SG4 run on Zn3GaO4 in I-42m finished: N(E) within ~0.2 eV of EF = 0.102 states/eV per atom
N12 run on Al3Ru4Ti in I4/mmm, #139 finished: N(E) within ~0.2 eV of EF = 0.761 states/eV per atom
DFT (PBEsol) run on Mg2CuSi2 in P4/mbm finished: N(E) within ~0.2 eV of EF = 0.377 states/eV per atom
r²SCAN+D3(BJ) run on LiSi in P3m1, #156 finished: N(E) within ~0.2 eV of EF = 0.080 states/eV per atom
HSE06 hybrid DFT run on Al5N2As2Sb in R3m finished: N(E) within ~0.2 eV of EF = 0.076 states/eV per atom
optB88-vdW run on CoRh2Ru2 in Immm, #71 finished: N(E) within ~0.2 eV of EF = 1.169 states/eV per atom, spin polarization near the Fermi level = 1.68 %, highest spin magnetic moment among all atomic sites = 0.817 μ_B
DFT (PBEsol) run on Cd2Ti in P6/mmm, #191 finished: N(E) within ~0.2 eV of EF = 0.964 states/eV per atom, average band velocity magnitude at EF = 2.886 10⁵ m/s, spin polarization near the Fermi level = 0.51 %, shear modulus (VRH average) = 47.07 GPa, VRH-averaged elastic modulus E = 121.3 GPa, c11 = 175.5 GPa
optB88-vdW run on NiTi in Pnma, #62 (remark: doubtful: the average over energy may be far from the value at the Fermi level itself, and can even change the other way) finished: N(E) within ~0.2 eV of EF = 0.998 states/eV per atom
HSE06 hybrid DFT run on NiAuP in P4/nmm, #129 finished: N(E) within ~0.2 eV of EF = 0.577 states/eV per atom
DFT-LDA run on In2Pd in Fm-3m, #225 finished: N(E) within ~0.2 eV of EF = 0.363 states/eV per atom, average band velocity magnitude at EF = 11.96 10⁵ m/s
AM05 run on D022 Pt3V finished: N(E) within ~0.2 eV of EF = 0.962 states/eV per atom, average band velocity magnitude at EF = 2.997 10⁵ m/s, spin polarization near the Fermi level = 19.63 %, highest spin magnetic moment among all atomic sites = 0.362 μ_B [measured: Pt3V (phase not stated): ordered moment = 1 μB (for V, 1.7 K, atomically ordered)]
MS-PBEl run on Cd2Au2YMg in P-3m1, #164, ε_biax = +1.5% in the (0001) plane finished: N(E) within ~0.2 eV of EF = 0.457 states/eV per atom, strain energy = 6.008 meV atom⁻¹, direction-averaged in-plane stress σip (positive for tension) = 2.946 GPa
DFT (PBEsol) run on CuIrBa2 in R3m, #160, ε_biax = +1.5% in the (0001) plane finished: N(E) within ~0.2 eV of EF = 0.442 states/eV per atom, average band velocity magnitude at EF = 2.745 10⁵ m/s, strain energy = 4.591 meV atom⁻¹, direction-averaged in-plane stress σip (positive for tension) = 1.445 GPa
PBEsol+SOC run on Pd2ZrLaSb2 in P-3m1, #164 finished: N(E) within ~0.2 eV of EF = 0.540 states/eV per atom
HSE06 hybrid DFT run on VRuCu2 in P4/mmm finished: N(E) within ~0.2 eV of EF = 0.522 states/eV per atom, average band velocity magnitude at EF = 4.269 10⁵ m/s, shear modulus (VRH average) = 66.40 GPa, VRH-averaged elastic modulus E = 180.0 GPa, c11 = 274.9 GPa, c12 = 247.8 GPa
HSEsol run on NiZr4Si in I422, #97 finished: N(E) within ~0.2 eV of EF = 0.825 states/eV per atom
rev-vdW-DF2 run on CuRh2Ge in Fm-3m, #225 finished: N(E) within ~0.2 eV of EF = 0.427 states/eV per atom, average band velocity magnitude at EF = 4.866 10⁵ m/s
r²SCAN+rVV10 run on Pd8Mn in I4/mmm, #139 finished: N(E) within ~0.2 eV of EF = 0.875 states/eV per atom, spin polarization near the Fermi level = -25.73 %, highest spin magnetic moment among all atomic sites = 4.240 μ_B
DFT (PBEsol) run on W2TaN3 in R32, #155, same cell size and shape as TaNb2N3 finished: N(E) within ~0.2 eV of EF = 0.475 states/eV per atom
DFT (PBEsol) run on MoNb3W4 in Cm, #8 finished: N(E) within ~0.2 eV of EF = 0.465 states/eV per atom
PBEsol+SOC run on A15 SnV3 in Pm-3n, #223, -1.5% [110] uniaxial strain finished: N(E) within ~0.2 eV of EF = 1.587 states/eV per atom
DFT (PBEsol) run on ordered Sn0.5Ge0.2Si0.3 in Imm2, #44 finished: N(E) within ~0.2 eV of EF = 0.127 states/eV per atom
BLYP run on Au6BSn2 in Fm-3m, #225 finished: N(E) within ~0.2 eV of EF = 0.319 states/eV per atom
r²SCAN+SOC run on Ga3InAsSb3 in Cm, #8, pressure: 3 GPa finished: N(E) within ~0.2 eV of EF = 0.353 states/eV per atom
HSE06 hybrid DFT run on SnAg2Mg in P4/mmm, #123 finished: N(E) within ~0.2 eV of EF = 0.251 states/eV per atom
r2SCAN meta-GGA run on Cd6PtAg in Amm2 finished: N(E) within ~0.2 eV of EF = 0.303 states/eV per atom
rVV10 run on Cu4Au2Pt in I4/mmm, #139 finished: N(E) within ~0.2 eV of EF = 0.322 states/eV per atom
HSE06 hybrid DFT run on MoHf2 in C2/m, #12 finished: N(E) within ~0.2 eV of EF = 1.005 states/eV per atom, average band velocity magnitude at EF = 4.046 10⁵ m/s
r2SCAN meta-GGA run on ZnAgSr in P4/nmm, #129 finished: N(E) within ~0.2 eV of EF = 0.559 states/eV per atom, intraband plasma frequency ωp (isotropic average) = 4.786 eV, ħω_p,ab = 5.503 eV, Drude plasma energy ħω_p along the c axis = 2.853 eV, orientation-averaged ρλ product = 15.22 10⁻¹⁶ Ω m², basal-plane resistivity scaling figure of merit (ρ0λ) = 11.77 10⁻¹⁶ Ω m²
HISS run on ScGd3O in Pm-3m, #221, +2.4% (001) biaxial strain, out-of-plane dimension fixed (remark: not the ground state) finished: N(E) within ~0.2 eV of EF = 0.387 states/eV per atom, spin polarization near the Fermi level = 41.15 %, highest spin magnetic moment among all atomic sites = 7.285 μ_B, strain energy = 13.03 meV atom⁻¹, direction-averaged in-plane stress σip (positive for tension) = 3.357 GPa
DFT (PBEsol) run on L12 TiPt3 in Pm-3m (remark: doubtful) finished: N(E) within ~0.2 eV of EF = 0.453 states/eV per atom
r²SCAN+rVV10+SOC run on Ge9C in R3m, #160 finished: N(E) within ~0.2 eV of EF = 0.064 states/eV per atom